Simulation summary

Formula, Symmetry, Case, Theory, Result
1T-TiS2, P-3m1, "ε_[11-20] = +1%, uniaxial", rVV10, frequency of the lowest Γ-point optical mode (negative values denote imaginary frequencies) 98.33 cm-1
Ga2Al3P3As2, R3m, -0.5% isotropic strain within the (0001) plane, PBEsol, frequency of the lowest Γ-point optical mode (negative values denote imaginary frequencies) 48.92 cm-1; ε_∞ (isotropic average) 9.865; orientationally averaged refractive index in the long-wavelength limit 3.141
La2NiZn, Amm2, -, PBEsol, frequency of the lowest Γ-point optical mode (negative values denote imaginary frequencies) 49.17 cm-1
NaIn2Cl3, Immm, -, r2SCAN, frequency of the lowest Γ-point optical mode (negative values denote imaginary frequencies) -53.55 cm-1; ε_∞ (isotropic average) 4.508; orientationally averaged refractive index in the long-wavelength limit 2.123
Mg5ZnO6, R32, -1% isotropic strain within the (0001) plane, PBEsol, "frequency of the lowest Γ-point optical mode (negative values denote imaginary frequencies) 162.2 cm-1; κ_l,avg (300 K) 24.09 W m⁻¹ K⁻¹; κ_L perpendicular to c at 300 K 17.95 W m⁻¹ K⁻¹; phonon thermal conductivity along the c-axis at 300 K 36.37 W m⁻¹ K⁻¹; mean phonon thermal conductivity κ_ph at 300 K, excluding phonon-isotope scattering 24.88 W m⁻¹ K⁻¹"
Pd3Zn2Al, Cmmm, -, PET-OMat-S (machine-learned potential), frequency of the lowest Γ-point optical mode (negative values denote imaginary frequencies) 16.57 cm-1
NiPd, R-3m, in the unit cell of NiCu, PET-OMat-S (machine-learned potential), frequency of the lowest Γ-point optical mode (negative values denote imaginary frequencies) 91.13 cm-1
Sr2Sb2O7, Imma, "-2.4% biaxial strain in (001), no Poisson relaxation", r2SCAN, frequency of the lowest Γ-point optical mode (negative values denote imaginary frequencies) 63.91 cm-1; ε_∞ (isotropic average) 3.622; orientationally averaged refractive index in the long-wavelength limit 1.903